monoclinic In₂Sb₂AlP₅ (#8) / PBEsol / computed band-gap energy: 0.00 eV
trigonal VTi₂CN₂ (#164), +1.6% uniaxial deformation along [0001], cell otherwise fixed / PBE (remark: doubtful) / computed band-gap energy: 0.00 eV
cubic Zr₂SrBaO₆ (#225) / PBE / computed band-gap energy: 3.21 eV
sinoite (Si₂N₂O), +1.2% (010) biaxial strain / PBE0@PBE / computed band-gap energy: 7.04 eV
hexagonal MoWS₂Te₂ (#187), +1.6% (101̄0) biaxial strain / HSE06 (remark: doubtful: the step to a band edge, which was taken from another method's bands, may not hold here) / computed band-gap energy: 0.00 eV
rhombohedral GaScN₂ (#166), -0.5% (101̄0) biaxial strain / r2SCAN / computed band-gap energy: 1.84 eV
trigonal TiSSe (#156), cell parameters taken from HfSSe / PBE+D3(BJ) (remark: doubtful: the gap is so narrow that the bands may be crossed or inverted) / computed band-gap energy: 0.14 eV
Ruddlesden-Popper Ba2SnO4 (I4/mmm), -2.4% biaxial strain in the (001) plane / PBE0@PBE / computed band-gap energy: 4.99 eV
BiSbTe3, sheet / PBE+D3(BJ) / computed band-gap energy: 0.82 eV
rhombohedral FeNi (#166) / AM05 / computed band-gap energy: 0.00 eV
thenardite (Na2SO4) (Fddd) / PBE+D3 / computed band-gap energy: 5.18 eV
tetragonal LiBaTeF (#129), -1.6% (110) biaxial strain / PW91 / computed band-gap energy: 2.65 eV